DFT results

## polar tetragonal (P4mm) PbTiO₃(001) slab between the (001) faces of two short-circuited platinum electrodes, 25 cation planes thick, ending in PbO, fcc Pt strained to fit the film, abrupt single-domain model, at the interface that the polarization points toward
r2SCAN+rVV10 results
remark: not checked against measurements
distance from the film's outermost cations to the electrode's first plane: 2.68 Å
buckling of the electrode's first plane: 0.04 Å
Bader charge of the nearer half of the electrode: -2.11 e/nm²
mean Bader charge of the film's outermost O: -1.16 e
greatest height of the film's O beyond its outermost cations: -0.48 Å